First-principles data

Within HSE06, half-Heusler lithium zinc antimonide is found to have a calculated band gap of 1.1 eV. the Y4Ag2Sb(1 0 1) surface (space group I-42d, tetragonal) was studied in r2SCAN+rVV10, where its surface formation energy equals 1.1 J/m². Within r²SCAN, Li3CoSn2O8 (space group P-1, triclinic) is found to have a maximum on-site magnetic moment of 1.31 μ_B, a saturation magnetic polarisation Js of 0.00 T and a magnetic energy difference ΔE = E_other − EFM (lowest-energy other order) of -4 meV per magnetic atom. Within r²SCAN, LuScPd2 (space group Fm-3m) is found to have a magnetization M of 0.0 μ_B/atom.